First-principles data

With PBEsol on HSE06 geometries, we obtain for Pd on Sn's site in rutile SnO2 [P42/mnm] (charge -1, spin 1/2, about C2h symmetry, nucleus: Sn with 6 O at 2.05 to 2.09 Å, 3.68 Å from the atom with the most spin, mean of 2 alike) (remark: rough, as it's sensitive to the k-mesh; the isotropic part lacks core polarization) an a_iso(¹¹⁹Sn) of -136 MHz and a ¹¹⁹Sn dipolar hyperfine coupling T (A∥ = a_iso + 2T) of -0.87 MHz.